DFT results

formula & symmetry & system & functional & ionisation energy [eV] \\
\hline
Pb4CdSTe4 & R-3m & (11-20) surface, 8.8 Å film & r2SCAN+rVV10 & 4.98 \\
TiSiO$_4$ & P$\bar{4}$2$_1$m, #113 & (001) surface, 5.7 Å thin film & r²SCAN & 7.91 \\
trigonal Ce1 H2 O6 P2 & P-3m1 & nanosheet, 3-layer & rVV10 & 6.71 \\
BaTlSb & P6$_3$mc, #186 & (10$\bar{1}$0) surface, 12.6 Å thin film & r2SCAN+SOC & 3.18 \\
FrK$_2$NbO$_4$ & I$\bar{4}$2m, #121 & (100) surface, 6.5 Å thin film & GGA-PBEsol & 5.19 \\
Na2ZnSiSe4 & I-4 & (100) surface, 10.0 Å film & GGA-PBEsol & 5.74 \\
BaAg$_2$GeS$_4$ & I222, #23 & (001) surface, 8.0 Å thin film & LDA & 5.66 \\
RbInP & C2/m, #12 & (010) surface, 4.2 Å thin film & r²SCAN & 2.19 \\